Calculated properties

At the HSE06 hybrid DFT level, a germanium–oxygen divacancy in alpha-quartz GeO2 (space group P3_121, #152) (remark: the host may rearrange around v_Ge–v_O(-4); v_Ge–v_O(-4) may not be converged; v_Ge–v_O can rearrange into a lower defect) shows a net spin moment (charge -4) of 0 μB.